crystal; case; theory; remark; net Co growth per cycle (100 °C) [atoms/nm²]; net Si growth per cycle (100 °C) [atoms/nm²]; net Co growth per cycle (200 °C) [atoms/nm²]; net Si growth per cycle (200 °C) [atoms/nm²]; net Co growth per cycle (300 °C) [atoms/nm²]; net Si growth per cycle (300 °C) [atoms/nm²]
Co(CH2CHCH2)(CO)3/SiH3N(CH3)2 thermal ALD of CoSi2 (Co(CH2CHCH2)(CO)3 dosed first) on Co/Si-terminated CoSi2(110); doses: 10 Pa for 2 s then 100 Pa for 10 s, with 5 s purges; a mean-field microkinetic model on r2SCAN+rVV10//rev-vdW-DF2 (worse than guessing on published processes); "this model missed its lab check; the model has no sink for the precursor's carbon, so any that stays limits growth; no growth of CoSi2, with solid C favoured; that may be false, as this functional puts deposition too far uphill"; 0.00; 0.00; 0.00; 0.00; 0.021; 0.042